Simulation summary

Within PBE0-D3(BJ)//ωB97X-D3(BJ), the product complex of the gas-phase silylation WOF4 + SiHCl3 → WO(SiCl3)F3 + HF (singlet) (remark: not checked against measurements) is found to have a H(298 K) − ΣH(free reactants, 298 K) of 81.4 kJ/mol. Within r2SCAN+rVV10, the reaction O-InMe2* + H2O → O-InMe(OH)* + CH4 (co-reactant's ligand exchange; following O-H* + InMe3 → O-InMe2* + CH4; the grafted In is bonded to one O and one OH of the surface) on hydroxylated α-Al₂O₃(0001), with 15.3 bridging OH per nm² (in-plane supercell area of 1.37 nm²) (remark: not checked against measurements) is found to have an E_ads before reaction (negative = bound) of -0.79 eV, an E_rxn (non-interacting reactants to non-interacting products) of -0.80 eV, an overall reaction energy at the most favourable site found (isolated reactants → isolated products) of -1.16 eV, a ΔE_rxn from separated reactants to products still adsorbed on the surface of -1.03 eV and a gaseous product desorption energy of 0.23 eV. the reaction TiCpCl3* + SiI3* → TiCpCl2* + SiClI3* on Si-terminated C49-TiSi2(021) (axes a < c < b) was studied in rev-vdW-DF2 (remark: this method puts whole depositions too far uphill; an adsorbed state has a lower form, perhaps behind a barrier; the surface itself rearranges; an adsorbate has partly split), where its energy of reaction with all species adsorbed separately equals -0.23 eV. An ordered monolayer of the sulfonic acid C18H38O3S (R-SO3H → RSO3* + H*, R = octadecyl, H* on a surface anion) on bare rutile GeO2(110) was studied in BEEF-vdW on rev-vdW-DF2 geometries (remark: this kind of calculation missed its lab check; sensitive to the slab's thickness; at one density or more, not every molecule is bonded to the surface; at one density or more, protons moved, so the layer isn't quite the equation's product), where its grafting density giving the lowest per-molecule energy (of 2.8, 3.74 and 4.2) equals 2.80 molecules/nm². Within a mean-field microkinetic model on r2SCAN+rVV10//rev-vdW-DF2 (worse than guessing on published processes), thermal ALD of Ir on Ir(111) from Ir(hfac)(CO)2, then chd (doses: 10 Pa for 2 s then 100 Pa for 10 s, with 5 s purges, chd: 1,3-cyclohexadiene, hfac: hexafluoroacetylacetonate) (remark: this model missed its lab check; the model has no sink for the precursor's carbon, so any that stays limits growth; no growth of Ir; that may be false, as this functional puts deposition too far uphill) is found to have a net Ir growth per cycle at 100 °C of 0.0098 atoms/nm² and a net Ir growth per cycle at 200 °C of 0.00 atoms/nm². thermal ALD of Mo2N on Mo/N-terminated β-Mo2N(001) from Mo(CO)6, then NH3, then H2 (doses: 10 Pa for 2 s then 100 Pa for 10 s then 100 Pa for 10 s, with 5 s purges) was studied in a mean-field microkinetic model on RPBE//rev-vdW-DF2 (worse than guessing on published processes) (remark: this model missed its lab check; the model lacks some of a nitride's states, so a lack of growth may be false; growth from the precursor alone may be false; the model has no sink for the precursor's carbon, so any that stays limits growth; saturation is unsure, as dense layers rebuild the surface; self-limited growth, off the film's composition, with solid Mo2C favoured; not yet steady), where its net Mo growth per cycle at 100 °C equals 0.33 atoms/nm² and its net N growth per cycle at 100 °C equals 0.00 atoms/nm². Within r2SCAN+rVV10, the ligand transfer F* + SiHCl3 → Cl* + SiHFCl2, which hands Cl to a top Zn atom (originally bonded to 4 F and 1 O) on fluorinated wz-ZnO(101̄0), 11.9 F nm⁻² (surface area of 1.34 nm² per cell) (remark: the saddle covers only a later part of the step; the surface is metastable, as it has a lower form) is found to have a r(Cl-Zn) at the TS, bond formed of 3.12 angstrom, a r(Si-F) at the TS, bond formed of 1.77 angstrom, a Si-Cl separation at the saddle point (bond broken in the reaction) of 2.89 angstrom and a lower-bound estimate of the imaginary harmonic frequency at the transition state of 70 cm^-1. Within HSE06 on r2SCAN geometries, an O atom (bonded to 2 In and 2 Ga; 3.76 Å from the defect) at interstitial H (charge +1; as a hydroxyl; nearest metals Ga at 2.3 Å, Ga at 2.4 Å, In at 2.8 Å, Ga at 3.0 Å and Ga at 3.0 Å) in non-crystalline In-Ga oxide of metal composition In:Ga = 1:2 (remark: such values missed their lab check; a learned potential made the glass) is found to have a C_Q(¹⁷O) of 3.29 MHz. Within rev-vdW-DF2, AlCl₃ on Ni(111) (remark: some starts fell apart, so it may be short-lived) is found to have an adsorption-induced change in zero-point energy of 0.01 eV, a net Bader charge of the adsorbate of 0.09 e, a work function change upon adsorption at one adsorbate per 0.85 nm² of 0.44 eV and an ω_max of the adsorbate (harmonic) of 512 cm^-1. oxygen outdiffusion at the copper (111) surface (least tightly bound of 3 adsorbed O per cell (5.9 per nm²), returning to its most stable surface site from its most stable site up to 2.15 Å below, with the others kept on the surface) was studied in rev-vdW-DF2 (remark: not checked against measurements; a host atom moved far off its site; rough, as the saddle is mainly a motion of other atoms; the saddle leads to a state with another adatom moved), where its ZPE(TS) − ZPE(IS) equals -0.02 eV. Within r2SCAN, Gd on Al's site in YAl3N4 [Cm] (an ordered alloy, on the 2a site with 4 N neighbours at a mean 1.96 Å) is found to have a nearest-neighbour Gd–N distance, charge state 0 of 2.24 angstrom and a displacement of Gd from the lattice site in charge state 0 of 0.08 angstrom. Within RPBE, an ordered alloy formed by replacing 1 out of every 16 Mo atoms with V in Mo [Im3̄m] (neutral Mo₁₅V supercell, space group Pm-3m, uniaxial tension along [100], transverse stresses relaxed) is found to have a true stress in tension at 12.5% strain of 27.1 GPa and a true stress in tension at 15% strain of 26.2 GPa.